Computed values

Crystal	Space group	System	Method	Result	measured
trigonal Tl4Ga3InSe8	P3m1	+1% (0001) biaxial strain	rev-vdW-DF2	cell volume per atom 29 Å³/atom	-
monoclinic Cu2GeS3	-	-	DFT-r2SCAN	hole conductivity effective mass (directional harmonic mean) 0.303 mₑ	-
rhombohedral CdNi2AgSc4	R-3m	-	r2SCAN+rVV10	cell volume per atom 18 Å³/atom	-
orthorhombic TaGe2	Pnma	+0.5% [100] uniaxial strain	DFT-r2SCAN	unit-cell parameter a 6.516 Å; b lattice parameter 3.479 Å; lattice parameter c 8.934 Å; ρ 10.70 g/cc; average nearest-neighbour interatomic distance 2.631 Å; shortest Ta–X distance (X in the first shell) 2.657 Å	unstrained TaGe2 (CrSi2 type, P6222): density = 11.392 g/cm³ (X-ray density)